First-principles data

4H-silicon carbide, C_Si-H_i complex, 4H polytype, charge -1, on the Si site with 4 C at 1.88 to 1.89 Å by r2SCAN => C Bader charge (one atom, 0.6 Å from the defect center) -0.15 e, average Bader charge of 3 C atoms 1.8 Å from the defect center -2.04 e, C Bader charge (one atom, 2.1 Å from the defect center) -2.57 e, average Bader charge of 3 Si atoms 3.0 Å from the defect center (lower-valued of 2 types at that distance) 2.70 e, mean net Bader charge of 3 silicon atoms located 3.0 Å from the center of the defect (algebraically higher of 2 site types there) 2.76 e, C Bader charge (one atom, 3.1 Å from the defect center) -2.73 e
AlN(10-10), with one NH2 on each top Al and one H on each top N, reaction N-AlMe(OiPr)* + N → N-Al(OiPr)(CH2)* + NH (hydrogen abstraction by a radical; following N-H* + AlMe2(OiPr) → N-AlMe(OiPr)* + CH4; the grafted Al is bonded to one N and one NH2 of the surface), 0.93 nm² cell by transition-state theory on rev-vdW-DF2//r2SCAN+rVV10 (remark: not checked against measurements; the products lie above the transition state) => log10(k/s⁻¹) from the adsorbed state at 300 °C 7.7, log10(k/s⁻¹) from the adsorbed state at 400 °C 8.5